DFT results

crystal & case & theory & remark & result \\
\hline
gaseous BiPh & name: phenylbismuth & ωB97M-V//ωB97X-D3(BJ) & - & change in the cation's energy on relaxing from the neutral's geometry -0.08 eV; change in the anion's energy on relaxing from the neutral's geometry -0.04 eV \\
gaseous RhBr(CO) & name: bromo(carbonyl)rhodium & ωB97M-V//ωB97X-D3(BJ) & - & change in the cation's energy on relaxing from the neutral's geometry -0.41 eV; change in the anion's energy on relaxing from the neutral's geometry -0.15 eV \\
gaseous IrF & name: iridium monofluoride & ωB97M-V//ωB97X-D3(BJ) & - & change in the cation's energy on relaxing from the neutral's geometry -0.05 eV; change in the anion's energy on relaxing from the neutral's geometry -0.13 eV \\
gaseous W(CO)5(N2) & name: pentacarbonyl(dinitrogen)tungsten & ωB97M-V//ωB97X-D3(BJ) & - & change in the cation's energy on relaxing from the neutral's geometry -0.21 eV; change in the anion's energy on relaxing from the neutral's geometry (the anion is in loosely held pieces) -0.70 eV \\
gaseous SnCl2(NMe2) & name: dichloro(dimethylamido)tin & ωB97M-V//ωB97X-D3(BJ) & spin-contaminated & change in the cation's energy on relaxing from the neutral's geometry -0.92 eV \\
gaseous SiMe2(OMe)2 & name: dimethoxydimethylsilane & ωB97M-V//ωB97X-D3(BJ) & - & change in the cation's energy on relaxing from the neutral's geometry -0.73 eV \\
gaseous LuI3 & name: lutetium triiodide & ωB97M-V//ωB97X-D3(BJ) & - & change in the cation's energy on relaxing from the neutral's geometry -0.56 eV; change in the anion's energy on relaxing from the neutral's geometry -0.17 eV \\
gaseous CuH(hfac) & name: (hexafluoroacetylacetonato)hydridocopper & ωB97M-V//ωB97X-D3(BJ) & - & change in the cation's energy on relaxing from the neutral's geometry (the cation is rearranged) -3.02 eV; change in the anion's energy on relaxing from the neutral's geometry -0.44 eV \\
gaseous YCl2(SH) & name: dichloro(sulfanyl)yttrium & ωB97M-V//ωB97X-D3(BJ) & - & change in the cation's energy on relaxing from the neutral's geometry -0.68 eV; change in the anion's energy on relaxing from the neutral's geometry -0.12 eV \\
gaseous Al(MeCp) & name: (methylcyclopentadienyl)aluminium & ωB97M-V//ωB97X-D3(BJ) & - & change in the cation's energy on relaxing from the neutral's geometry -0.36 eV \\
gaseous PHMe2 & name: dimethylphosphine & ωB97M-V//ωB97X-D3(BJ) & - & change in the cation's energy on relaxing from the neutral's geometry -0.70 eV \\
gaseous AcOnBu & name: butyl acetate & ωB97M-V//ωB97X-D3(BJ) & - & change in the cation's energy on relaxing from the neutral's geometry (the cation is rearranged) -1.27 eV \\
gaseous SrO & name: strontium monoxide & ωB97M-V//ωB97X-D3(BJ) & - & change in the cation's energy on relaxing from the neutral's geometry -0.08 eV; change in the anion's energy on relaxing from the neutral's geometry -0.03 eV \\
gaseous Mo(tBu)Cl5 & name: (tert-butyl)pentachloromolybdenum & ωB97M-V//ωB97X-D3(BJ) & the neutral has a lower form & change in the cation's energy on relaxing from the neutral's geometry (the cation is rearranged) -3.25 eV \\
gaseous CrF2 & name: chromium difluoride & ωB97M-V//ωB97X-D3(BJ) & - & change in the cation's energy on relaxing from the neutral's geometry -0.36 eV; change in the anion's energy on relaxing from the neutral's geometry -0.50 eV \\
gaseous ZrCl2(OH) & name: dichloro(hydroxo)zirconium & ωB97M-V//ωB97X-D3(BJ) & - & change in the cation's energy on relaxing from the neutral's geometry -0.23 eV; change in the anion's energy on relaxing from the neutral's geometry -0.10 eV \\
gaseous TiCl & name: titanium monochloride & ωB97M-V//ωB97X-D3(BJ) & - & change in the cation's energy on relaxing from the neutral's geometry -0.05 eV; change in the anion's energy on relaxing from the neutral's geometry -0.05 eV \\
gaseous TiCl3(NH3) & name: amminetrichlorotitanium & ωB97M-V//ωB97X-D3(BJ) & - & change in the cation's energy on relaxing from the neutral's geometry -0.45 eV; change in the anion's energy on relaxing from the neutral's geometry -0.60 eV \\
gaseous TiF(NMe2) & name: (dimethylamido)fluorotitanium & ωB97M-V//ωB97X-D3(BJ) & - & change in the cation's energy on relaxing from the neutral's geometry -0.18 eV; change in the anion's energy on relaxing from the neutral's geometry -0.09 eV \\
gaseous GeCl2(PH3) & name: dichloro(phosphine)germanium & ωB97M-V//ωB97X-D3(BJ) & - & change in the cation's energy on relaxing from the neutral's geometry -0.62 eV \\
gaseous GeMe3(SiMe3) & name: trimethyl(trimethylsilyl)germane & ωB97M-V//ωB97X-D3(BJ) & - & change in the cation's energy on relaxing from the neutral's geometry -0.84 eV \\
gaseous CuBr2 & name: copper dibromide & ωB97M-V//ωB97X-D3(BJ) & a ground state's spin is unsure & change in the cation's energy on relaxing from the neutral's geometry 0.00 eV \\
gaseous Ir(OMe)3 & name: trimethoxoiridium & ωB97M-V//ωB97X-D3(BJ) & - & change in the cation's energy on relaxing from the neutral's geometry -0.46 eV; change in the anion's energy on relaxing from the neutral's geometry -1.07 eV \\
gaseous GaMe2(GeH3) & name: (germyl)dimethylgallium & ωB97M-V//ωB97X-D3(BJ) & - & change in the cation's energy on relaxing from the neutral's geometry -0.91 eV \\